Calculated properties

compound & case & theory & remark & result \\
\hline
Ge(100)-(2×1), with one H on each dimer atom & etch step (*Ge)2(*GeH)GeBr + Br2(g) → (*Ge)2GeBr2 + *GeHBr (Br2 breaking the Ge-Ge dimer bond), 1.28 nm² cell & r2SCAN+rVV10 & not checked against measurements & adsorption energy before reaction (negative if bound) -0.43 eV; reaction energy (from the separated reactants to the product) -2.25 eV \\
gas-phase ligand exchange between Al(CH₃)₂Cl and SiH₂I₂ to form Al(CH₃)₂I and SiH₂ClI & - & r2SCAN-D4//ωB97X-D3(BJ) & not checked against measurements & reaction enthalpy at 298 K 0.3 kJ/mol \\